Simulation summary

[r2SCAN+rVV10] one lead atom on an unsupported 1T-phase HfS2 monolayer with one sulfur vacancy on the upper side, adsorption minimum, atom coming from beneath the sheet (remark: the spin state depends on the k-mesh): Hirshfeld spin moment of Pb = 0.00 μB, total magnetization = 0.0 μB